Calculated properties

B3LYP-D4/C-PCM with 12 explicit outer waters predicts that aqueous [Ge(C2H4NO2)2(OH)3]⁻ (octahedral, singlet, ligand bound by 2 amine N and 1 carboxyl O; ligand, in any protonation state: glycinate) has a ⟨r(Ge–O_carboxyl)⟩ of 1.974 angstrom, a dav(Ge–N_amine) of 2.070 angstrom, a d_avg(Ge–OH) of 1.868 angstrom, a hydrogen-bond number NHB (donor: solute, acceptor: outer waters) of 3 and a total number of HBs accepted from the outer solvating waters of 9.